Crystal  System  Method  Remark  QTAIM charge of the reacting Ni atom in the transition state [e]  QTAIM charge of the reacting Cl atom in the transition state [e]  QTAIM charge of the reacting B atom in the transition state [e]  QTAIM charge of the reacting Br atom in the transition state [e]
NiCl2(10-14)  ligand transfer Cl* + BBr3 → Br* + BClBr2, which hands Br to a top Ni atom (originally bonded to 5 Cl), 1.44 nm² supercell  r2SCAN+rVV10  the saddle may be that of another motion  1.03  -0.70  1.86  -0.54